| Crystal | System | Theory | Remark | Passivation reaction energy (negative if exothermic) exchanging atoms with fcc Al and Si (Fermi level at mid-gap of Si) [eV] |
|---|---|---|---|---|
| SiO2 layer on Si(001) (model no. 3) | Si dangling bond (backed by three Si, a centre of the Pb family) with Al in place of the Si near the interface, at a depth of 0.9 Å in the Si from interface 1 | HISS | one site in one model; a hybrid's energy for a metal is a doubtful reference; not checked against measurements | -0.01 |